Computed values

* C5Si3Ta2 (space group I-4m2), +1.6% equibiaxial strain in (001), other strain components zero: DFT (PBE) calculated band gap 0.0 eV
* HfZr2TiS8 (space group P-42m): DFT (PBE) calculated band gap 0.6 eV
* MoCu5 (space group P6322): DFT (PBE) calculated band gap 0.0 eV
* NaCl-type HgO: revPBE calculated band gap 0.0 eV; vs lab value: HgO (Pnma): band gap 2.2 eV
* matlockite-type SrFCl (space group P4/nmm), +3% uniaxial strain along [100], other dimensions held: r2SCAN meta-GGA calculated band gap 6.5 eV
* SSeSnZn (space group P-6m2), at 2 GPa: DFT-LDA calculated band gap 0.6 eV
* AsNaSSe (space group R3m), in the unit cell of NaSbSSe: revPBE+D3(BJ) calculated band gap 0.6 eV
* ZrBi (space group P63/mmc): r2SCAN meta-GGA calculated band gap 0.0 eV